formula, space group, system, method, remark, result
an O vacancy near the interface of amorphous Al2O3 on amorphous SiO2, -, "6.1 Å into the amorphous SiO2 from interface 1, total charge 0, reaction: among the atoms of Si-Si + H2O, a step that breaks O-H and forms Si-H", r2SCAN meta-GGA, "one path at one site in one model; a more direct path may be much lower; may include a change elsewhere in the stack; the start is hardly a minimum; the top is that of the reactants' approach, before the bond breaks; the bond breaks after this top; not checked against measurements", "Ea,fwd 0.02 eV"
(100) surface of Si₀.₅Ge₀.₅ in the 2×1 reconstruction with one Cl at each end of every dimer, -, "etch step (*Si)GeCl3 → *SiCl + GeCl2(g) (GeCl2 leaving; once the site has reacted with 2 HCl), on the Ge atom starting with three Ge–Cl bonds (2.15, 2.15, 2.15 Å) and one Ge–Si bond (2.43 Å), rupture of the 2.15 and 2.43 Å bonds, 1.22 nm² per cell", HSE06-D3(BJ)//r2SCAN+rVV10, not checked against measurements; includes the strain of a crowded layer; may include the relief of strain in an etched pit; one random arrangement of the alloy, energy change to the adsorbed products prior to desorption -0.15 eV
ZrHfO₄, No. 7, "Mg_Hf–V_O complex, on the O sublattice with 2 Hf and 1 Zr neighbours, average bond length 2.11 Å, total magnetization 1 μB for q = +1 and 0 μB for q = 0", r2SCAN meta-GGA, one charge is never the lowest (negative U), "configuration-coordinate difference ΔQ between the q = +1 and q = 0 equilibrium geometries 2.47 amu^½ Å; max. atomic displacement, +1/0 0.15 Å"
WC, No. 187, "structure type WC, equal biaxial tensile strain parallel to (0001), stress-free along the normal", RPBE, -, true stress averaged over the two in-plane directions at ε_biax = 12% 58.5 GPa; true stress averaged over the two in-plane directions at ε_biax = 14% 62.2 GPa
monoclinic ZrO₂, No. 14, "Ca_Zr–N_O complex, charge state +2, total spin 1/2, O site with CN = 3 (avg. O–Zr 2.09 Å), point group ≈ C1", HSE06 hybrid DFT, -, net unpaired spin on all calcium atoms combined 0.00 electrons; net unpaired spin on all nitrogen atoms combined 0.65 electrons; net unpaired spin on all oxygen atoms combined 0.33 electrons; net unpaired spin on all zirconium atoms combined 0.02 electrons
"fluorinated wurtzite ZnO(10-10), with 11.9 F per nm²", -, "surface O atom (bonded to 3 Zn, and to Ga of the adsorbate; 1.6 Å below the adsorbate-free surface's top heavy atom) beside reacted GaMe3 (split into C2H6Ga (on F and O) and CH3 (on Zn)), coverage 0.75 per nm²", HSE06 ΔSCF on r2SCAN+rVV10 geometries, "its lab check passed, but had no case like this; the surface is metastable, as it has a lower form; other products may be lower", "O 1s binding energy (referenced to the vacuum level of the adsorbate-free surface, calibrated to one measured line) 537.54 eV; O 1s relative binding energy (substrate line set to zero) 0.30 eV"
unmodified RuAl (110) surface, -, "ordered monolayer of the alkyne C20H38 (R-C≡CH → RCC* + ½ H2, R = octadecyl), 3.99 × 10¹⁴ molecules/cm², 1 per cell", rev-vdW-DF2, this kind of calculation missed its lab check; r2SCAN+rVV10's magnetism here may be an artefact, "film thickness from the topmost atom of the uncoated substrate to the topmost atom of the monolayer, ignoring hydrogen 18.0 Å"
HfBr₄* → HfBr₃* + Br* on Hf/N-terminated HfN(100), -, -, optB88-vdW//rev-vdW-DF2, the same calculation in rev-vdW-DF2 missed its lab check, "ETS − EIS, with the adsorbed reactant as initial state 0.94 eV; transition-state level on the energy profile, with the gas-phase reactant as zero -3.71 eV"
diamond cubic Si, No. 227, "As_Si–Clᵢ complex, spin-polarized, total moment 0 μB at charge state +2 and 1 μB at charge state +1", HSE06 hybrid DFT, "one charge is never the lowest (negative U); the pair isn't bound at some charges; from an extrapolated curve; such barriers missed their lab check, and real ones can be far lower", "classical activation energy for hole capture at charge +1, from the CC diagram 0.08 eV"
adsorbate-free Cu(100), -, "O atom (bonded to C, and to Cu of the surface; accepting an H bond from O) of intact adsorbed hexafluoroacetylacetone (enol), adsorbed at a surface density of 0.99 × 10¹⁴ per cm²", PBEsol ΔSCF on r2SCAN+rVV10 geometries, "its lab check passed, but had no case like this", "O 1s binding energy (referenced to the Fermi level, calibrated to one measured line) 530.84 eV"
Rh(111) surface step HCHO(a) → HCO(a) + H(a) (1.9 MeCp/nm² preadsorbed), -, supercell area of 1.57 nm², r2SCAN+rVV10//rev-vdW-DF2, the same calculation in rev-vdW-DF2 missed its lab check on clean surfaces' barriers; the slab's lower magnetic state isn't used, "ETS − EIS, with the adsorbed reactant as initial state 0.02 eV; transition-state energy relative to the separately adsorbed products 0.66 eV"
wurtzite BeO, No. 186, "vacancy-assisted diffusion of substitutional Ti on Be sites, path: the lowest for long-range travel within one plane, charge 0", r2SCAN meta-GGA, a rival form or path lies close; not checked against measurements, "migration volume ΔVm = ∂Em/∂P 3.9 Å^3; biaxial strain sensitivity of the activation energy for migration, (001) plane, tension positive -230 meV/%; lower limit over orientations of the slope of hopping barrier versus tensile strain, uniaxial loading along [100] -157 meV/%; maximum strain derivative of the migration barrier over orientations, uniaxial stress along [100] (tensile strain positive) -7 meV/%"
amorphous ternary oxide containing indium and zinc in a mole ratio of 1 to 5, -, "Zn atom (bonded to 4 O; 2.36 Å from the defect) at interstitial H (charge +1; as a hydroxyl; nearest metals Zn at 2.2 Å, Zn at 2.4 Å, Zn at 2.5 Å, Zn at 2.6 Å and Zn at 3.0 Å)", r2SCAN meta-GGA, such values missed their lab check; a learned potential made the glass; includes a lasting rearrangement of the glass, zinc-67 quadrupolar coupling C_Q 21.2 MHz; EFG tensor asymmetry 0.51
gaseous BMe(NMe3), -, name: methyl(trimethylamine)boron, binary-encounter-Bethe (BEB) theory on G0W0 levels//ωB97X-D3(BJ), not checked against measurements, electron-impact ionisation rate coefficient for Maxwellian electrons at kT = 2 eV 2.6e-15 m³/s; electron-impact ionisation rate coefficient for Maxwellian electrons at kT = 3 eV 1e-14 m³/s; electron-impact ionisation rate coefficient for Maxwellian electrons at kT = 5 eV 3.9e-14 m³/s; electron-impact ionisation rate coefficient for Maxwellian electrons at kT = 10 eV 1.5e-13 m³/s
Ir, No. 225, "step-edge kink (close-packed B step with triangular microfacets) on the (111) facet, derived from the unreconstructed high-index (13 15 7) face with one kink every 9.5 Å and 7.8 Å wide terraces", LDA on rescaled PBEsol geometries, the same calculation in r2SCAN+rVV10 missed its lab check; not converged with the slab's thickness or the k-mesh, "mean thermal kink spacing x0 (independent-kink estimate, 200 °C) 1100 nm"
clean Ge(100)-p(2×2) with buckled dimers, -, "surface Ge atom (bonded to 3 Ge, and to N of the adsorbate; 0.5 Å below the adsorbate-free surface's top heavy atom) beside the adsorbed product of the step NH3 → NH2* + H* (NH3 dissociates at a bond to H), adsorbed at a surface density of 0.78 × 10¹⁴ per cm²", r2SCAN+rVV10, the product may have lower forms, shortest Ge–Ge bond length 2.45 Å; largest bond length d(Ge–Ge) 2.54 Å; bond length between surface Ge and adsorbate N 1.85 Å